DFT results

We ran GGA-PBE on a 2D slab of SnPt$_2$Se$_6$ (ε$_{biax}$ = +2% in plane) and found that its elastic strain energy is 8.654 meV/atom and its mean normal membrane stress (tension positive) is 1.601 N/m.
When ordered Sn$_{0.25}$Ge$_{0.75}$ (P3m1, No. 156) (under +3% shear between [1$\bar{1}$00] and [0001]) is calculated with MACE-MPA-0 (machine-learned potential), the elastic strain energy is 2.091 meV/atom and the shear stress is 0.845 GPa.
When NaLiNb$_2$O$_6$ (R3, No. 146) ((11$\bar{2}$0) biaxial strain, ε$_∥$ = +1.6%, ε$_⊥$ = 0) is calculated with PET-OMAD-S+D3(BJ) (machine-learned potential), the elastic strain energy is 4.572 meV/atom and the mean biaxial stress (tension positive) is 3.963 GPa.
When Y$_6$ScGaN$_8$ (P2/m, No. 10) ((001) biaxial strain, ε$_∥$ = +2.4%, ε$_⊥$ = 0) is calculated with PET-OMAD-S (machine-learned potential), the elastic strain energy is 18.77 meV/atom and the mean biaxial stress (tension positive) is 8.919 GPa.
When Sr2HgB2O6 (R-3m) (-2% biaxial strain in the (0001) plane) is calculated with GGA-PBE, the elastic strain energy is 7.977 meV/atom and the mean biaxial stress (tension positive) is -4.825 GPa.
We ran PET-OMat-S (machine-learned potential) on Li$_2$SbNbO$_6$ (R$\bar{3}$, No. 148) (uniaxially strained by +2% along [11$\bar{2}$0]) and found that its elastic strain energy is 2.785 meV/atom and its σ (uniaxial, tension positive) is 4.071 GPa.
When CuRh$_2$Se$_4$ (Fd$\bar{3}$m, No. 227) (-0.5% (110) biaxial strain) is calculated with CHGNet 0.3.0 (machine-learned potential), the elastic strain energy is 0.130 meV/atom and the mean biaxial stress (tension positive) is -0.213 GPa.
We ran r²SCAN on W$_3$GeSi$_5$ (Fmm2, No. 42) (uniaxially strained by -2% along [001]) and found that its elastic strain energy is 9.470 meV/atom and its σ (uniaxial, tension positive) is -11.29 GPa.
We ran SevenNet-l3i5 (machine-learned potential) on In$_4$SbBi$_3$ (Amm2, No. 38) (uniaxially strained by +1.6% along [010]) and found that its elastic strain energy is 0.361 meV/atom and its σ (uniaxial, tension positive) is 0.232 GPa.
We ran GGA-PBEsol on ordered Si$_{2.75}$Ge$_{0.25}$N$_4$ (P1, No. 1) (uniaxially strained by -1% along [001]) and found that its elastic strain energy is 1.131 meV/atom and its σ (uniaxial, tension positive) is -3.253 GPa.
When a sheet of C (-1.5% biaxial strain in its plane) is calculated with GGA-PBEsol (remark: doubtful), the elastic strain energy is 16.32 meV/atom.
When CoNi$_2$Ge$_6$ (I4/mmm, No. 139) (-1% (001) biaxial strain) is calculated with MACE-MPA-0 (machine-learned potential), the elastic strain energy is 1.855 meV/atom and the mean biaxial stress (tension positive) is -1.916 GPa.
When CsYCdSe$_3$ (Cmcm, No. 63) (+2% (010) biaxial strain) is calculated with PET-OMAD-S (machine-learned potential), the elastic strain energy is 5.081 meV/atom and the mean biaxial stress (tension positive) is 1.295 GPa.
We ran GGA-PBE on a 2D slab of WMoS$_2$Te$_2$ (ε$_{biax}$ = +2% in plane) and found that its elastic strain energy is 10.32 meV/atom and its mean normal membrane stress (tension positive) is 2.526 N/m.
When Li$_3$Co$_4$O$_4$F$_3$ (I4/mmm, No. 139) ((001) biaxial strain, ε$_∥$ = +2%, ε$_⊥$ = 0) is calculated with PET-OMat-S (machine-learned potential), the elastic strain energy is 6.267 meV/atom and the mean biaxial stress (tension positive) is 4.998 GPa.
We ran GGA-PBE on B1 LiCl (+2% (001) biaxial strain) and found that its elastic strain energy is 2.351 meV/atom and its mean biaxial stress (tension positive) is 1.047 GPa.
When In$_4$NP$_3$ (R3m, No. 160) (uniaxially strained by -2% along [1$\bar{1}$00]) is calculated with MACE-MPA-0+D3(BJ) (machine-learned potential), the elastic strain energy is 2.360 meV/atom and the σ (uniaxial, tension positive) is -1.630 GPa.
When SnGeSeTe (R3m, No. 160) (uniaxially strained by +3% along [0001]) is calculated with vdW-DF-cx, the elastic strain energy is 2.634 meV/atom and the σ (uniaxial, tension positive) is 1.044 GPa.
We ran PET-MAD-S 1.6 (machine-learned potential) on ordered Mo$_{0.5}$W$_{0.5}$O$_3$ (P4mm, No. 99) (+3% uniaxial deformation along [100], cell otherwise fixed) and found that its elastic strain energy is 11.09 meV/atom and its σ (uniaxial, tension positive) is 8.344 GPa.
We ran GGA-PBE on CaCu$_2$O$_2$ (I4$_1$/amd, No. 141) (under +1.5% shear between [110] and [001]) and found that its elastic strain energy is 0.029 meV/atom.
We ran PET-MAD-S 1.6 (machine-learned potential) on CsBiF$_6$ (R$\bar{3}$, No. 148) (under +1.8% shear between [1$\bar{1}$00] and [0001]) and found that its elastic strain energy is 0.003 meV/atom and its shear stress is 0.022 GPa.
We ran GGA-PBEsol on GeSi$_5$ (Cm, No. 8) (-1.2% (001) biaxial strain) and found that its elastic strain energy is 3.789 meV/atom and its mean biaxial stress (tension positive) is -2.335 GPa.
When InVO$_3$ (R3c, No. 161) (-3.6% uniaxial deformation along [0001], cell otherwise fixed) is calculated with PET-OMat-S (machine-learned potential), the elastic strain energy is 10.59 meV/atom and the σ (uniaxial, tension positive) is -7.930 GPa.
We ran GGA-PBE on Ba$_2$TiSnO$_6$ (Pmm2, No. 25) (+1.6% uniaxial deformation along [001], cell otherwise fixed) and found that its elastic strain energy is 1.656 meV/atom and its σ (uniaxial, tension positive) is 2.509 GPa.
When ordered Si$_{0.5}$Ge$_{0.5}$ (P3m1, No. 156) (uniaxially strained by +2.4% along [11$\bar{2}$0]) is calculated with PET-OMat-S (machine-learned potential), the elastic strain energy is 4.821 meV/atom and the σ (uniaxial, tension positive) is 2.928 GPa.
We ran PET-OMAD-S (machine-learned potential) on TaWC$_2$ (Pmm2, No. 25) (+2% (001) biaxial strain) and found that its elastic strain energy is 16.93 meV/atom and its mean biaxial stress (tension positive) is 12.16 GPa.
When Ba2CsAsBr2 (#187) (under biaxial strain of -1.5% in the (0001) plane) is calculated with GGA-PBEsol, the elastic strain energy is 2.781 meV/atom and the mean biaxial stress (tension positive) is -0.728 GPa.
When P$_2$TeO$_8$ (Pnnm, No. 58) (+1.5% (001) biaxial strain) is calculated with PET-OMAD-S (machine-learned potential), the elastic strain energy is 1.235 meV/atom and the mean biaxial stress (tension positive) is 0.986 GPa.
We ran PET-MAD-S 1.6 (machine-learned potential) on Ge$_2$CO$_6$ (C2, No. 5) (under +4.5% shear between [010] and [100]) and found that its elastic strain energy is 2.563 meV/atom and its shear stress is 1.609 GPa.
When Sn4SSeTe2 (Pm, #6) (under biaxial strain of +1.6% in the (001) plane, other dimensions fixed) is calculated with MACE-MPA-0 (machine-learned potential) (remark: doubtful: it relaxed to a cell whose proportions differ from the given one's by over 8%), the elastic strain energy is 2.104 meV/atom and the mean biaxial stress (tension positive) is 0.654 GPa.
When KLaTi$_2$O$_6$ (P4/mmm, No. 123) (-1.2% (001) biaxial strain) is calculated with GGA-PBEsol, the elastic strain energy is 4.001 meV/atom and the mean biaxial stress (tension positive) is -4.323 GPa.
We ran MACE-MPA-0 (machine-learned potential) on NaLaRu$_2$O$_6$ (Amm2, No. 38) ((001) biaxial strain, ε$_∥$ = +3%, ε$_⊥$ = 0) and found that its elastic strain energy is 22.26 meV/atom and its mean biaxial stress (tension positive) is 9.312 GPa.